Relaxed structures from a DFT study of Al on Cd's site at the Cd core of the Frank partial of interstitial type in CdTe (F-43m)

They can include metastable forms and reference structures, such as a clean host or a free molecule. Learned potentials proposed many of the starting structures, and made any amorphous part.

The defect in the dipole's cell (AlCd311Te312, charge +3), relaxed in r2SCAN:
624
Lattice="24.1519 -24.6526 0.0031 23.9229 24.6526 -0.1369 0 0 18.5481" pbc="T T T"
Cd 25.327 0.464 -0.051
Cd 41.711 2.264 -0.058
Te 25.297 3.314 -0.062
Te 33.539 3.36 -0.086
Cd 28.001 4.247 -0.072
Cd 35.853 5.105 -0.06
Te 19.861 7.133 -0.064
Te 28.041 7.097 -0.087
Cd 22.58 8.01 -0.076
Cd 30.703 8.137 -0.097
Te 22.675 10.863 -0.093
Te 30.764 10.997 -0.113
Te 14.637 11.645 -0.059
Cd 25.366 11.795 -0.103
Cd 17.418 12.165 -0.074
Cd 33.304 12.326 -0.115
Cd 28.081 15.637 -0.123
Te 27.927 -15.609 -0.031
Cd 30.619 -14.759 -0.027
Te 14.684 -12.518 0.009
Te 30.636 -11.938 -0.034
Te 22.635 -11.83 -0.029
Cd 17.255 -11.251 -0.012
Cd 33.404 -11.349 -0.035
Cd 25.303 -10.853 -0.035
Te 9.515 -9.492 0.007
Te 33.373 -8.483 -0.045
Te 17.361 -8.41 -0.012
Cd 12.06 -8.163 0.025
Te 25.339 -8.012 -0.038
Cd 36.144 -7.948 -0.045
Cd 19.936 -7.163 -0.028
Cd 28.036 -7.116 -0.04
Te 12.227 -5.339 0.05
Cd 6.769 -5.096 0.015
Te 36.113 -5.035 -0.014
Te 19.966 -4.304 -0.029
Te 28.097 -4.26 -0.047
Cd 30.824 -3.443 -0.046
Cd 22.635 -3.308 -0.039
Te 6.704 -2.279 0.001
Cd 4.047 -1.387 -0.009
Te 22.618 -0.451 -0.047
Te 30.842 -0.546 -0.016
Cd 17.051 0.306 -0.035
Te 17.011 3.322 0.016
Cd 19.735 4.249 -0.039
Te 11.853 8.563 0.021
Cd 14.691 8.766 -0.037
Cd 11.819 5.802 0.292
Cd 37.717 1.98 0.916
Cd 40.537 -1.34 1.883
Te 8.077 1.56 2.004
Te 43.1 -2.369 2.122
Cd 13.665 -1.031 2.09
Cd 39.939 5.765 2.133
Cd 24.089 23.219 2.141
Te 40.243 -5.804 2.168
Cd 43.005 -5.193 2.169
Te 16.008 -4.685 2.235
Cd 8.059 -1.237 2.225
Te 40.254 1.395 2.153
Cd 5.38 2.4 2.176
Cd 45.513 2.392 2.173
Te 29.415 3.309 2.25
Te 12.855 4.113 2.231
Cd 32.083 4.321 2.222
Te 37.398 4.443 2.197
Te 23.957 7.078 2.242
Te 32.103 7.2 2.214
Cd 26.653 8.025 2.229
Cd 34.579 8.673 2.207
Te 26.728 10.871 2.213
Te 18.646 11.071 2.245
Te 34.699 11.51 2.202
Cd 21.373 11.864 2.223
Cd 29.388 11.905 2.204
Te 21.411 14.707 2.195
Te 29.459 14.754 2.19
Cd 24.105 15.601 2.196
Cd 16.09 16.012 2.209
Cd 32.046 15.967 2.186
Te 24.103 18.438 2.175
Cd 26.762 19.421 2.177
Te 24.203 -23.263 2.278
Te 21.385 -19.453 2.304
Te 29.2 -19.442 2.27
Cd 24.016 -18.419 2.295
Te 16.006 -16.084 2.301
Te 31.922 -15.743 2.28
Te 23.96 -15.598 2.292
Cd 18.609 -14.903 2.297
Cd 26.62 -14.633 2.283
Te 34.688 -12.344 2.308
Te 18.653 -12.077 2.3
Cd 13.295 -11.753 2.341
Te 26.634 -11.803 2.285
Cd 21.266 -10.929 2.288
Cd 29.333 -10.937 2.281
Te 37.436 -9.048 2.257
Te 21.31 -8.085 2.287
Te 29.368 -8.096 2.278
Cd 15.948 -7.539 2.279
Cd 32.115 -7.383 2.268
Cd 23.975 -7.087 2.282
Te 8.227 -5.859 2.305
Te 32.13 -4.497 2.269
Te 24.023 -4.237 2.275
Cd 34.864 -3.772 2.27
Cd 18.561 -3.4 2.293
Cd 26.719 -3.322 2.273
Te 2.804 -2.396 2.31
Te 34.991 -0.81 2.314
Te 18.505 -0.514 2.29
Te 26.729 -0.466 2.272
Cd 21.203 0.469 2.271
Cd 29.424 0.454 2.291
Te 21.158 3.33 2.277
Cd 23.886 4.228 2.263
Cd 15.643 4.584 2.258
Cd 7.696 6.099 2.273
Te 15.836 7.507 2.269
Cd 18.588 8.208 2.256
Cd 13.341 12.72 2.259
Te 13.432 -8.92 2.362
Cd 10.805 -4.599 2.362
Cd 10.535 9.476 2.372
Te 10.869 -1.762 2.457
Te 39.297 -2.062 4.391
Cd 33.448 0.412 4.435
Cd 41.583 2.345 4.447
Cd 11.778 5.472 4.442
Cd 25.52 -22.239 4.547
Cd 38.957 -4.865 4.511
Cd 44.353 -1.408 4.465
Te 4.007 1.443 4.476
Te 44.212 1.393 4.466
Cd 8.973 2.365 4.533
Cd 35.824 4.953 4.498
Te 41.349 5.109 4.487
Te 28.04 7.102 4.548
Te 35.993 7.814 4.5
Cd 30.705 8.131 4.528
Cd 38.503 9.252 4.497
Te 22.68 10.865 4.538
Te 30.762 10.994 4.52
Cd 25.371 11.801 4.529
Cd 33.293 12.342 4.504
Te 25.43 14.645 4.509
Te 17.372 14.996 4.53
Cd 28.092 15.649 4.504
Cd 20.124 15.681 4.519
Te 20.129 18.51 4.491
Te 28.107 18.488 4.483
Cd 22.815 19.415 4.494
Te 22.819 22.249 4.468
Te 25.3 -19.417 4.6
Cd 20.071 -18.519 4.618
Cd 27.94 -18.437 4.59
Te 19.998 -15.715 4.62
Te 27.923 -15.616 4.595
Cd 30.609 -14.757 4.58
Cd 22.634 -14.654 4.61
Te 14.703 -12.564 4.639
Te 30.636 -11.933 4.598
Te 22.63 -11.826 4.61
Cd 33.395 -11.307 4.624
Cd 17.252 -11.24 4.611
Cd 25.3 -10.855 4.604
Te 9.506 -9.479 4.647
Te 17.343 -8.396 4.595
Te 33.377 -8.449 4.599
Te 25.338 -8.014 4.602
Cd 36.155 -7.962 4.572
Cd 19.932 -7.181 4.607
Cd 28.036 -7.123 4.598
Cd 6.8 -5.069 4.599
Te 36.12 -5.026 4.554
Te 19.975 -4.321 4.593
Te 28.09 -4.267 4.595
Cd 14.693 -3.933 4.626
Cd 30.815 -3.457 4.587
Cd 22.641 -3.31 4.593
Te 6.819 -2.24 4.562
Cd 4.138 -1.376 4.594
Cd 36.704 -1.263 4.558
Te 30.809 -0.561 4.613
Te 22.625 -0.454 4.585
Cd 17.098 0.404 4.615
Cd 25.332 0.464 4.595
Te 25.304 3.314 4.583
Te 33.482 3.322 4.553
Te 16.965 3.362 4.577
Cd 19.716 4.25 4.587
Cd 28.005 4.255 4.566
Te 8.97 5.171 4.596
Te 19.861 7.134 4.576
Cd 22.582 8.011 4.56
Te 11.837 8.32 4.623
Cd 14.644 8.729 4.572
Te 14.6 11.603 4.578
Cd 17.379 12.152 4.553
Cd 12.034 -8.113 4.677
Te 14.58 -1.077 4.678
Te 12.139 -5.283 4.75
Te 11.715 1.764 4.936
Cd 11.543 -1.095 5.083
Cd 45.552 2.383 6.746
Te 40.245 -5.828 6.836
Cd 43.007 -5.197 6.825
Te 43.116 -2.38 6.804
Te 35.05 -0.895 6.826
Te 40.317 1.338 6.772
Te 7.675 1.399 6.796
Cd 39.946 5.775 6.838
Te 32.1 7.207 6.85
Cd 34.567 8.686 6.778
Te 26.726 10.875 6.849
Te 34.695 11.52 6.809
Cd 29.386 11.908 6.834
Te 21.417 14.69 6.833
Te 29.448 14.755 6.826
Cd 24.11 15.597 6.826
Cd 32.028 15.979 6.822
Te 24.123 18.434 6.799
Cd 26.783 19.422 6.799
Cd 24.147 23.241 6.758
Te 24.263 -23.241 6.877
Te 21.385 -19.462 6.923
Te 29.202 -19.398 6.919
Cd 24.014 -18.427 6.912
Te 31.904 -15.705 6.91
Te 23.964 -15.605 6.922
Cd 18.602 -14.888 6.934
Cd 26.628 -14.643 6.918
Te 34.69 -12.393 6.917
Te 18.644 -12.061 6.935
Cd 13.302 -11.773 6.948
Te 26.634 -11.811 6.92
Cd 21.263 -10.924 6.93
Cd 29.333 -10.944 6.918
Te 37.431 -9.06 6.886
Te 21.309 -8.079 6.928
Te 29.371 -8.099 6.915
Cd 15.977 -7.602 6.941
Cd 32.113 -7.369 6.921
Cd 23.976 -7.079 6.919
Te 8.162 -5.847 6.949
Te 16.093 -4.753 6.926
Te 32.159 -4.485 6.9
Te 24.024 -4.228 6.918
Cd 34.931 -3.874 6.902
Cd 18.606 -3.384 6.911
Cd 26.722 -3.314 6.914
Te 2.857 -2.391 6.9
Cd 40.515 -1.437 6.914
Te 18.544 -0.507 6.912
Te 26.746 -0.457 6.921
Cd 21.227 0.477 6.901
Cd 29.443 0.478 6.922
Cd 5.075 2.446 6.874
Te 21.152 3.338 6.905
Te 29.416 3.324 6.899
Cd 23.879 4.236 6.896
Cd 32.078 4.33 6.867
Te 37.348 4.535 6.868
Cd 7.712 6.154 6.903
Te 23.958 7.085 6.879
Te 15.812 7.494 6.905
Cd 26.654 8.03 6.865
Cd 18.581 8.211 6.891
Cd 10.537 9.407 6.912
Te 18.635 11.072 6.873
Cd 21.37 11.847 6.856
Cd 13.335 12.713 6.896
Cd 16.091 15.99 6.857
Te 16 -16.073 6.971
Te 13.446 -8.943 6.968
Cd 8.064 -1.415 6.951
Cd 15.902 4.536 6.967
Cd 10.694 -4.521 7.081
Te 12.976 4.727 7.097
Te 10.739 -1.753 7.598
Te 12.015 2.144 7.643
Cd 37.8 1.982 7.81
Te 14.532 -0.911 8.815
Cd 9.217 2.525 8.801
Cd 44.454 -1.426 9.092
Cd 36.794 -0.317 9.115
Te 44.317 1.375 9.078
Cd 41.669 2.223 9.086
Te 41.387 5.014 9.127
Cd 33.302 12.335 9.128
Cd 28.079 15.637 9.144
Te 20.161 18.504 9.131
Te 28.074 18.474 9.132
Cd 22.848 19.408 9.122
Te 22.91 22.238 9.097
Cd 25.456 -22.231 9.233
Te 25.281 -19.41 9.236
Cd 20.075 -18.528 9.24
Cd 27.922 -18.434 9.237
Te 19.998 -15.723 9.247
Te 27.92 -15.616 9.242
Cd 30.611 -14.77 9.246
Cd 22.635 -14.661 9.239
Te 30.623 -11.948 9.24
Te 22.636 -11.83 9.243
Cd 33.39 -11.372 9.239
Cd 25.305 -10.849 9.237
Te 33.35 -8.505 9.231
Te 25.348 -8.006 9.235
Cd 36.128 -8.033 9.215
Cd 19.941 -7.16 9.247
Cd 28.045 -7.106 9.23
Te 36.083 -5.126 9.198
Cd 38.902 -4.936 9.153
Te 19.969 -4.301 9.248
Te 28.122 -4.245 9.228
Cd 14.667 -3.752 9.153
Cd 30.861 -3.466 9.23
Cd 22.639 -3.305 9.238
Te 38.995 -2.109 9.177
Te 30.877 -0.543 9.242
Te 22.618 -0.448 9.232
Cd 17.048 0.309 9.239
Cd 25.325 0.471 9.233
Te 3.929 1.426 9.222
Te 25.299 3.32 9.218
Te 33.562 3.475 9.219
Cd 19.734 4.252 9.234
Cd 27.999 4.261 9.22
Cd 35.926 5.236 9.215
Te 9.05 5.265 9.212
Te 19.862 7.136 9.207
Te 28.038 7.107 9.186
Cd 22.58 8.014 9.197
Te 35.943 8.036 9.159
Cd 30.698 8.146 9.161
Cd 14.691 8.764 9.236
Cd 38.508 9.328 9.154
Te 22.674 10.867 9.182
Te 30.763 11.005 9.152
Te 14.634 11.642 9.213
Cd 25.365 11.798 9.167
Cd 17.412 12.174 9.197
Te 25.418 14.641 9.15
Te 17.392 15.014 9.179
Cd 20.148 15.679 9.157
Te 14.692 -12.503 9.29
Cd 17.265 -11.243 9.265
Te 9.512 -9.483 9.266
Te 17.364 -8.404 9.265
Cd 12.059 -8.159 9.289
Te 12.225 -5.335 9.318
Cd 6.766 -5.099 9.283
Te 6.697 -2.281 9.271
Cd 4.037 -1.393 9.262
Te 17.011 3.324 9.29
Te 11.853 8.561 9.294
Cd 33.366 0.682 9.623
Cd 11.818 5.801 9.567
Cd 37.757 1.893 10.679
Te 8.073 1.558 11.276
Te 43.147 -2.391 11.401
Cd 40.552 -1.451 11.437
Cd 13.665 -1.028 11.363
Cd 5.375 2.396 11.443
Cd 45.543 2.412 11.391
Cd 39.967 5.748 11.437
Cd 18.872 19.443 11.447
Te 24.224 -23.264 11.544
Te 29.196 -19.445 11.54
Te 37.436 -9.062 11.537
Cd 32.119 -7.378 11.548
Te 40.252 -5.809 11.481
Te 16.007 -4.676 11.508
Te 24.039 -4.229 11.548
Cd 34.942 -3.929 11.52
Cd 26.735 -3.313 11.548
Cd 8.057 -1.24 11.494
Te 35.049 -0.849 11.51
Te 26.753 -0.456 11.547
Cd 21.2 0.474 11.546
Te 40.398 1.335 11.463
Te 29.435 3.321 11.53
Te 12.855 4.112 11.505
Cd 23.884 4.233 11.539
Cd 32.084 4.386 11.532
Te 37.375 4.506 11.525
Cd 15.641 4.585 11.532
Cd 7.693 6.094 11.545
Te 23.955 7.083 11.516
Te 32.08 7.25 11.5
Te 15.835 7.508 11.544
Cd 26.65 8.032 11.504
Cd 18.588 8.207 11.527
Cd 34.526 8.757 11.49
Te 26.728 10.877 11.485
Te 18.647 11.069 11.511
Te 34.676 11.581 11.476
Cd 21.374 11.859 11.505
Cd 29.389 11.911 11.472
Cd 13.342 12.709 11.537
Te 21.415 14.702 11.49
Te 29.459 14.759 11.459
Cd 24.11 15.595 11.473
Cd 16.089 16.006 11.498
Cd 32.049 15.967 11.452
Te 24.112 18.431 11.454
Cd 26.769 19.417 11.455
Cd 24.113 23.219 11.457
Te 21.39 -19.442 11.561
Cd 24.023 -18.413 11.557
Te 16.018 -16.098 11.589
Te 31.92 -15.748 11.553
Te 23.962 -15.593 11.56
Cd 18.616 -14.905 11.573
Cd 26.623 -14.627 11.555
Te 34.687 -12.352 11.581
Te 18.66 -12.078 11.576
Te 26.636 -11.797 11.558
Cd 13.291 -11.727 11.611
Cd 21.273 -10.927 11.562
Cd 29.335 -10.929 11.556
Te 13.428 -8.898 11.634
Te 21.318 -8.081 11.561
Te 29.372 -8.085 11.551
Cd 15.948 -7.53 11.551
Cd 23.984 -7.081 11.555
Te 8.227 -5.857 11.573
Cd 10.804 -4.596 11.632
Te 32.167 -4.482 11.555
Cd 18.561 -3.395 11.566
Te 2.825 -2.4 11.601
Te 18.503 -0.51 11.564
Cd 29.448 0.463 11.556
Te 21.157 3.334 11.551
Cd 10.533 9.469 11.646
Te 10.869 -1.759 11.727
Cd 37.002 0.041 13.542
Cd 44.372 -1.405 13.723
Te 44.327 1.393 13.725
Cd 11.775 5.468 13.716
Cd 25.53 -22.23 13.812
Cd 38.961 -4.874 13.813
Te 6.835 -2.243 13.842
Te 4.014 1.443 13.751
Cd 41.704 2.293 13.78
Cd 8.965 2.362 13.807
Te 33.544 3.4 13.841
Te 41.392 5.056 13.768
Te 19.861 7.135 13.849
Te 28.03 7.102 13.825
Te 35.967 7.937 13.769
Cd 22.582 8.011 13.837
Cd 30.681 8.156 13.822
Cd 14.642 8.728 13.849
Cd 38.508 9.293 13.762
Te 22.684 10.864 13.819
Te 30.754 11.014 13.8
Cd 25.375 11.799 13.807
Cd 17.383 12.134 13.825
Cd 33.28 12.368 13.799
Te 25.438 14.642 13.786
Te 17.383 14.977 13.804
Cd 28.101 15.646 13.781
Cd 20.126 15.695 13.809
Te 20.135 18.53 13.794
Te 28.117 18.485 13.76
Cd 22.834 19.402 13.775
Te 22.824 22.238 13.776
Te 25.3 -19.411 13.869
Cd 20.097 -18.521 13.889
Cd 27.942 -18.436 13.86
Te 20.009 -15.718 13.893
Te 27.923 -15.615 13.867
Cd 30.609 -14.76 13.851
Cd 22.643 -14.651 13.882
Te 14.704 -12.532 13.908
Te 30.633 -11.936 13.87
Te 22.637 -11.822 13.885
Cd 33.393 -11.314 13.894
Cd 17.261 -11.227 13.881
Cd 25.306 -10.847 13.879
Te 9.5 -9.456 13.928
Te 33.375 -8.458 13.872
Te 17.346 -8.385 13.867
Te 25.347 -8.004 13.876
Cd 36.155 -7.964 13.851
Cd 19.937 -7.175 13.878
Cd 28.045 -7.107 13.872
Cd 6.81 -5.073 13.875
Te 36.135 -5.05 13.858
Te 19.979 -4.315 13.864
Te 28.115 -4.248 13.868
Cd 14.691 -3.927 13.9
Cd 30.843 -3.433 13.873
Cd 22.645 -3.306 13.862
Te 39.124 -2.027 13.852
Cd 4.157 -1.375 13.88
Te 22.631 -0.45 13.855
Te 30.895 -0.531 13.858
Cd 17.096 0.407 13.889
Cd 25.337 0.469 13.865
Te 25.306 3.318 13.855
Te 16.964 3.364 13.851
Cd 19.714 4.251 13.861
Cd 28.01 4.253 13.85
Cd 35.877 5.11 13.883
Te 8.967 5.169 13.87
Te 11.836 8.317 13.898
Te 14.599 11.603 13.86
Cd 12.031 -8.101 13.953
Te 12.137 -5.272 14.024
Te 14.578 -1.071 13.952
Cd 33.532 0.52 13.995
Te 11.707 1.764 14.209
Cd 11.54 -1.096 14.355
Cd 37.761 2.003 15.184
Te 42.943 -2.289 16.043
Al 40.497 -1.331 15.99
Cd 45.6 2.403 16.033
Cd 24.165 23.255 16.045
Te 40.242 -5.883 16.102
Cd 42.96 -5.165 16.09
Te 40.441 1.274 16.103
Te 7.671 1.399 16.074
Cd 40.007 5.835 16.08
Te 32.091 7.218 16.125
Cd 26.653 8.028 16.147
Cd 34.547 8.712 16.086
Te 26.727 10.873 16.128
Te 18.638 11.066 16.148
Te 34.687 11.541 16.1
Cd 21.37 11.849 16.134
Cd 29.385 11.911 16.123
Te 21.424 14.694 16.113
Te 29.451 14.758 16.108
Cd 24.12 15.592 16.103
Cd 16.079 15.93 16.127
Cd 32.031 15.982 16.114
Te 24.137 18.429 16.081
Cd 26.796 19.42 16.076
Te 24.301 -23.231 16.161
Te 21.401 -19.452 16.205
Te 29.199 -19.395 16.194
Cd 24.03 -18.42 16.189
Te 16.019 -16.031 16.23
Te 31.903 -15.705 16.184
Te 23.969 -15.6 16.198
Cd 18.629 -14.87 16.208
Cd 26.633 -14.644 16.193
Te 34.687 -12.395 16.191
Te 18.651 -12.047 16.207
Cd 13.299 -11.761 16.224
Te 26.632 -11.813 16.195
Cd 29.33 -10.955 16.192
Cd 21.271 -10.917 16.204
Te 37.416 -9.054 16.178
Te 13.443 -8.933 16.243
Te 21.311 -8.073 16.2
Te 29.356 -8.111 16.19
Cd 15.978 -7.598 16.214
Cd 32.096 -7.395 16.193
Cd 23.979 -7.076 16.192
Te 8.166 -5.845 16.232
Te 16.092 -4.75 16.199
Te 32.127 -4.514 16.187
Te 24.024 -4.225 16.187
Cd 34.898 -3.94 16.201
Cd 18.606 -3.383 16.183
Cd 26.721 -3.312 16.184
Te 2.865 -2.393 16.181
Cd 8.074 -1.412 16.231
Te 34.827 -0.939 16.189
Te 18.544 -0.506 16.184
Te 26.757 -0.457 16.182
Cd 29.468 0.446 16.187
Cd 21.227 0.476 16.172
Cd 5.071 2.449 16.154
Te 21.15 3.337 16.178
Te 29.429 3.306 16.164
Cd 23.877 4.233 16.168
Cd 32.087 4.342 16.162
Cd 15.9 4.536 16.242
Te 37.446 4.563 16.163
Cd 7.709 6.154 16.177
Te 23.957 7.082 16.155
Te 15.812 7.493 16.181
Cd 18.582 8.205 16.166
Cd 10.535 9.405 16.187
Cd 13.328 12.717 16.178
Cd 10.698 -4.518 16.362
Te 12.975 4.725 16.371
Te 10.748 -1.749 16.876
Te 12.012 2.141 16.916
Cd 37.001 0.069 17.757
Te 39.083 -2.04 18.088
Te 14.534 -0.914 18.091
Cd 9.217 2.527 18.075
Te 22.847 22.247 18.336
Cd 38.937 -4.881 18.385
Cd 14.669 -3.756 18.43
Cd 44.39 -1.405 18.373
Cd 33.487 0.453 18.382
Te 44.341 1.393 18.353
Te 41.401 5.038 18.386
Te 35.959 7.933 18.4
Cd 38.488 9.308 18.411
Te 25.421 14.638 18.429
Cd 20.143 15.714 18.418
Te 20.146 18.548 18.382
Te 28.079 18.473 18.412
Cd 22.848 19.412 18.39
Cd 25.459 -22.218 18.534
Te 25.285 -19.4 18.52
Cd 20.095 -18.523 18.528
Cd 27.928 -18.427 18.517
Te 20.005 -15.719 18.525
Cd 22.642 -14.66 18.518
Te 3.93 1.432 18.506
Te 9.05 5.268 18.486
Te 17.4 15.004 18.453
